{"compound": "ZnBe2N2", "space_group": "No. 164", "method": "r2SCAN meta-GGA", "cell volume per atom [A^3/atom]": 7.7}
{"compound": "ordered In0.5Al0.5Cl2", "space_group": "No. 14", "method": "G₀W₀@r²SCAN", "calculated difference between the direct and fundamental G0W0 band gaps without excitonic effects [eV]": 0.03}
{"compound": "gadolinium diboride", "space_group": "No. 12", "method": "r2SCAN meta-GGA", "formation enthalpy [eV per atom]": -0.47}
{"compound": "Li4Fe4N5", "space_group": "No. 119", "method": "r2SCAN meta-GGA", "net magnetic moment μ [μ_B/atom]": 0.00}